First-principles data

Compound; Symmetry; System; Method; Remark; Result; experiment
monoclinic Zr₈AgAuIn₂; C2/m; (001)-plane biaxial strain: +2%; DFT-r2SCAN; -; "density of states within about 0.4 eV of the Fermi level 0.930 states/eV per atom; mean in-plane stress, positive in tension 1.343 GPa"; -
rutile IrO₂; -; -2% [100] uniaxial strain; OFR2; -; "density of states within about 0.2 eV of the Fermi level 0.499 states/eV per atom; energy relative to the unstrained cell 1.169 meV/atom; uniaxial stress, positive in tension -1.643 GPa"; -
triclinic Ag₂CdZn₃Al₂S₈; P1; -; DFT-PBEsol; -; "mean electronic relative permittivity 6.114; long-wavelength refractive index (mean over directions) 2.473"; -
Na2S5; C2/m; -; DFT-PBEsol; -; bulk modulus 29 GPa; -
CdAsP; I212121; -; DFT (LDA); -; energy of formation -0.05 eV/atom; -
orthorhombic Ti₃Nb₃Pt₂; Pmm2; -; DFT-r2SCAN; -; phonon-limited resistivity at 300 K 26.0 μΩ cm; -
tetragonal MgCdPt₂In₂; P4̄m2; -; DFT (LDA); doubtful: it includes the strain energy of another functional's geometry; energy of formation -0.45 eV/atom; -
orthorhombic Na₄Au₂PSb; Amm2; -; HISS; without LO-TO splitting; top optical phonon 329 cm-1; -
MgAlB4; P6/mmm; -; DFT-HSE06; -; calculated band gap 0.00 eV; MgAlB4 (phase not stated): band gap = 0 eV (a metal, no gap)
HfTaPdSb3; I212121; -; HISS; -; calculated band gap 0.00 eV; -
La2IrTe; R-3m; -; DFT-HSE06; without LO-TO splitting; top optical phonon 153 cm-1; -
Al5P2AsSb2; R3m; -; DFT-r2SCAN; -; mean electron mass 0.36 m_e; -
YWN3; R3c; at 2.5 GPa; DFT-r2SCAN; -; volume 12.1 Å³/atom; -
PbOsF6; R-3; -; DFT-r2SCAN; -; net moment 0.25 μB/atom; -
monoclinic Sr₄GeSeI₂; P2/m; -; DFT-r2SCAN; -; lowest optical phonon at the zone centre (negative if imaginary) 46.98 cm⁻¹; -
tetragonal SiC; P4₂/mnm; -2% [100] uniaxial strain; PBE0; -; calculated smallest direct gap 4.374 eV; unstrained SiC (3C, F-43m): smallest direct gap = 6.0 eV (298 K)
trigonal In₃PAsSb; P3m1; -; PET-MAD-S 1.6 (machine-learned potential); -; volume 29.5 Å³/atom; -
Zn2SiGeSb4; I-4; -; DFT-HSE06; -; "hole mass (harmonic mean over directions) 0.114 m_e; energy of mixing from ZnGeSb2 and ZnSiSb2 in the I-42d structure 0.162 meV/atom"; -
orthorhombic RbSr₂TaO₅; Immm; -; mBEEF; -; calculated smallest direct gap 3.909 eV; -
ScCoC2; Amm2; -; r2SCAN+rVV10; -; density of states within about 0.4 eV of the Fermi level 0.398 states/eV per atom; -
monoclinic BaSrTiS₄; P2₁/m; -; DFT-PBEsol; -; volume 26.0 Å³/atom; -
MgCdSn2O6; R3; -; DFT-r2SCAN; -; mean electron mass 0.25 m_e; -
orthorhombic InAu₂Sb; Pmmm; -; DFT-PBEsol; -; energy of formation -0.10 eV/atom; -
tetragonal ZrIr₂Ni; P4/mmm; -; DFT-r2SCAN; -; "lowest optical phonon at the zone centre (negative if imaginary) 134.6 cm⁻¹; resistivity from phonons at 300 K (in the basal plane) 11.67 μΩ cm; resistivity from phonons at 300 K (along c) 15.17 μΩ cm; electron-phonon coupling constant λ 0.310; electrons' mean free path at 300 K 8.998 nm"; -